DFT results

Compound  Space group  Case  Method  Remark  top zone-centre optical mode [cm^-1]
hexagonal Li3P  P63/mmc  -  PBEsol  without LO-TO splitting  492
Bi3S3O2  I4/mmm  +1.6% biaxial strain in the (001) plane  HSE06+D3(BJ)  without LO-TO splitting  555
rhombohedral Pb₃Ge₅  R3m  -  PBEsol  without LO-TO splitting  279
W4Se5Te3  P3m1  +1% uniaxial strain along [1-100]  rVV10  without LO-TO splitting  279
tetragonal ZrNi₆Al  P4/mmm  under 16 GPa  EAM (force field)  without LO-TO splitting  382
orthorhombic CdHgSe₂  Pmn2₁  -  r²SCAN  without LO-TO splitting  184
cubic NbVTa₂  Fm3̄m  -  HSE06  without LO-TO splitting  205
Ca2AuP  Fm-3m  -  PET-MAD-S 1.6 (machine-learned potential)  without LO-TO splitting  193
rhombohedral CdPbF₆  R3̄  (0001)-plane biaxial strain: -1.5%  HSE06  doubtful: it relaxed to a cell whose proportions differ from the given one's by over 8%; without LO-TO splitting  570
orthorhombic Al₂Ga₂SbAs₃  Pmm2  ε_biax = +1.5% in the (001) plane, all other strains zero  MACE-MPA-0+D3(BJ) (machine-learned potential)  without LO-TO splitting  331
rhombohedral Sn₂HfSiO₆  R3  -  r2SCAN+rVV10  without LO-TO splitting  717
rhombohedral CuIn₄Sb₄S  R3m  -  PBEsol  without LO-TO splitting  306
monoclinic Ge₄Sn₂S₄TeSe  Cm  (001)-plane biaxial strain: -1%  PET-MAD-S 1.6 (machine-learned potential)  doubtful: it relaxed to a cell whose proportions differ from the given one's by over 8%; without LO-TO splitting  270
BeCu2GeSe4  I-42m  -  PET-OMAD-S (machine-learned potential)  without LO-TO splitting  501
trigonal MgLaCuP₂  P3m1  -  PBEsol  without LO-TO splitting  376
InAl3AsSb3  R3m  -  SevenNet-0 (machine-learned potential)  without LO-TO splitting  301
orthorhombic Ba₂CuNiGe₆  Amm2  under 8 GPa  PBEsol  without LO-TO splitting  258
Cd2Si2PSbAs2  C2  +2% uniaxial strain along [010]  PET-MAD-S 1.6 (machine-learned potential)  without LO-TO splitting  440
tetragonal SrRu₂SiP  I4mm  -  PET-OMat-S (machine-learned potential)  without LO-TO splitting  378
tetragonal HfZrNb₂V₄Ge₄  I4mm  -  PBEsol  without LO-TO splitting  330
cubic BaLaSc₂O₆  Fm3̄m  -  SevenNet-l3i5 (machine-learned potential)  without LO-TO splitting  745
tetragonal Ir₂PdGa₃  P4/mmm  shear strain of +4.5% between the [100] and [001] directions  PBEsol  without LO-TO splitting  251
CsLiOsO4  I-4  -  r2SCAN+D3(BJ)  without LO-TO splitting  899
tetragonal Be₂SSe  I4̄2d  ε_[100] = +1.6%, uniaxial  r²SCAN  without LO-TO splitting  628